formula	case	method	remark	E_form at the most stable site (OH beside 2 trapped e⁻, q = -1) [eV]
hydrogen interstitial (H_i) in a-InGaZnO4 quenched at a rate of 270 K/ps	model 7 (168 atoms/cell), Fermi level at EC, reservoir ½H2	DD-PBE0	a learned potential made the glass; not checked against measurements; includes a lasting rearrangement of the glass	0.01